## Hf3S3Se2Te in Cm
r2SCAN+rVV10 results
atomic volume: 25 Å^3/atom

## AgGaBr2I2 in P1, neutral silver vacancy defect, 30-atom supercell
HSE results
calculated widest gap in the density of states around E_F: 3.475 eV
total spin moment per cell: 1 μB
largest atomic spin magnetic moment: 0.122 μB

## intermetallic Pt2Ni3CuAl6 in Amm2
GGA-PBEsol results
a-axis length: 2.957 Å
b: 5.941 Å
c lattice constant: 17.48 Å

## La3NOS2 in C2/m
GGA-PBEsol results
min. optical phonon freq. at Γ (imag. as negative): 62.66 cm⁻¹

## Hf5N4 (hafnium nitride) in I4/m, (100) surface, 7.1 Å thick layer
BEEF-vdW results
remark: doubtful: it includes the strain energy of another functional's geometry
surface energy per unit area: 2.2 J m⁻²

## SrLaNSe in Pca21
SOGGA results
remark: doubtful: it includes the strain energy of another functional's geometry
enthalpy of formation: -1.6 eV/atom

## intermetallic NbW4(110) surface in C2/m, 4.2 Å thick layer
GGA-PBEsol results
electron work function: 4.5 eV

## Ag2CrO2 (silver chromium oxide) in P-3m1
r2SCAN+rVV10 results
density of states within about 0.4 eV of the Fermi energy: 0.352 states/eV per atom
degree of spin polarisation around E_F: 84.87 %
largest atomic spin magnetic moment: 2.440 μB

## intermetallic Ni6ZnAl8 in R-3
HISS results
density of states within about 0.4 eV of the Fermi energy: 0.221 states/eV per atom

## Sr4Bi2O in I4mm, (100) surface, 12.4 Å film
vdW-DF3-opt2 results
remark: doubtful: it includes the strain energy of another functional's geometry
surface energy per unit area: 0.8 J m⁻²

## In4AlAs5 in I-4, (100) surface, 14.2 Å film
r2SCAN+rVV10 results
IP: 4.9 eV

## In2AlSb3 in Cmc21, (010) surface, 9.1 Å film
HISS results
calculated E_gap: 0.0 eV